Calculated properties

formula & symmetry & theory & calculated least direct gap [eV] \\
\hline
NaGaP & C2/m & HSE & 1.23 \\